Computed values

A Cl-for-Te substitution (ClTe) in ZnTe (space group F-43m, No. 216) was studied in DFT-HSE06, where its distance from the Cl atom to its nearest neighbour, Zn (charge +1) equals 2.52 Å, its displacement of the Cl atom from the lattice site (charge +1) equals 0.25 Å, its distance from the Cl atom to its nearest neighbour, Zn (charge -1) equals 2.38 Å and its displacement of the Cl atom from the lattice site (charge -1) equals 0.85 Å.
Within DD-RSH-CAM, Cl on O's site in wurtzite ZnO (space group P63mc) is found to have a distance from the Cl atom to its nearest neighbour, Zn (charge +1) of 2.34 Å and a displacement of the Cl atom from the lattice site (charge +1) of 0.05 Å.